Computed values

According to r2SCAN, Sn2BaO3 [Imma] has a cell volume per atom of 21.5 Å³ per atom.
At the r2SCAN level, NaIrSSe [R3m] shows a cell volume per atom of 23.2 Å³ per atom.